Computed values

crystal  space group  method  formation enthalpy [eV per atom]
Ga2TeSe  P4/mmm, tetragonal  TPSS  -0.08
PbZrO3  P4mm  DFT (PBEsol)  -2.59